According to r²SCAN, an In atom (bonded to 5 O; 2.92 Å from the defect) at interstitial H (charge -1; as a hydroxyl; nearest metals Ga at 2.6 Å, In at 2.9 Å, In at 3.0 Å, Ga at 3.8 Å and Zn at 3.8 Å) in low-density amorphous InGaZnO4 (4.75 g/cm³) (remark: not checked against measurements; a learned potential made the glass; metals trap two of the electrons, and in HSE06 such forms are almost never as stable as charge +1; without the cell's charged background, about 0.2 eV higher per unit of positive charge; with the core hole its sign may differ) has an initial-state In 1s binding-energy shift (relative to its element's mean in the defect-free film) of 0.09 eV and an initial-state In 1s binding-energy shift (relative to the same atom without the defect) of -0.32 eV.